DFT results

According to HSE, monoclinic Al2B2As3P in Pm has an average distance between each P atom and its closest neighbour of 2.044 Å and an average distance between each As atom and its closest neighbour of 2.104 Å.